Calculated properties

* Nb3 Te2 in No. 139: PBEsol + SOC resistivity at 300 K with current parallel to a 21 micro-ohm cm, electrical resistivity along the c axis at 300 K 190 micro-ohm cm
* Dy1 Pt2 Si1 in No. 62: r²SCAN resistivity at 300 K with current parallel to a 97 micro-ohm cm, ρ (I ∥ b) at 300 K 58 micro-ohm cm, electrical resistivity along the c axis at 300 K 60 micro-ohm cm
* Au4 La1 Pd1 in No. 187: r²SCAN resistivity at 300 K with current parallel to a 56 micro-ohm cm, electrical resistivity along the c axis at 300 K 19 micro-ohm cm
* NiAs-type IrSn in P63/mmc: PBEsol + SOC resistivity at 300 K with current parallel to a 10 micro-ohm cm, electrical resistivity along the c axis at 300 K 24 micro-ohm cm
* Al3 Cu1 La1 in No. 107: r²SCAN resistivity at 300 K with current parallel to a 13 micro-ohm cm, electrical resistivity along the c axis at 300 K 20 micro-ohm cm
* α-Ta5Si3: r²SCAN resistivity at 300 K with current parallel to a 24 micro-ohm cm, electrical resistivity along the c axis at 300 K 22 micro-ohm cm; vs observed: resistivity 108 μΩ cm
* Tb2PtAl6Si4 in R-3m: r²SCAN resistivity at 300 K with current parallel to a 12 micro-ohm cm, electrical resistivity along the c axis at 300 K 57 micro-ohm cm
* beta-WB in No. 63: PBEsol + SOC resistivity at 300 K with current parallel to a 18 micro-ohm cm, ρ (I ∥ b) at 300 K 14 micro-ohm cm, electrical resistivity along the c axis at 300 K 13 micro-ohm cm; vs observed: resistivity 86 μΩ cm (β), resistivity 25 μΩ cm (β, orthorhombic Bf CrB-type)